With PET-OMat-S (machine-learned potential), we obtain for Ce2Ru2Al2C [C2/m] a volume of 19.0 Å³ per atom.
With GGA-PBEsol, we obtain for Ni12AlSi3 [P4/mmm] a lowest optical phonon at the zone centre (negative if imaginary) of 94.72 cm⁻¹.